Task: estimate the HSE06@PBE result for Al₂PAs (R3m) (+1.2% (0001) biaxial strain).
Answer: computed Eg (direct) 2.832 eV

Task: estimate the PET-MAD-S 1.6 (machine-learned potential) result for PbAl₂HfO₆ (I4̄2m) (5 GPa).
Answer: volume per atom 10.1 A^3/atom

Q: What does vdW-DF-C09 give for Ir2PtRuSi4 (Pm)?
A: The formation energy from the elements is -0.65 eV per atom.

Task: estimate the HSEsol result for SnSi₂O₆ (C2) (+1.2% (010) biaxial strain).
Answer: computed Eg (direct) 5.168 eV

Q: What does PBE give for Ga5AlN5P (P3m1)?
A: The volume per atom is 12.9 A^3/atom.

Task: estimate the PET-OMAD-S (machine-learned potential) result for CdZnTe₂ (P3m1).
Answer: volume per atom 31.1 A^3/atom

Task: estimate the LDA result for ilmenite-type NiMnO3 (R-3).
Answer: net magnetization 0.20 μ_B/atom
When NiMnO3 (R-3) is measured, the saturation moment per atom is 0.152 μB (0 K).

Q: What does PBE give for CuCo₂Ge₂ (Pmma) (+0.8% (100) biaxial strain)?
A: The volume per atom is 13.1 A^3/atom.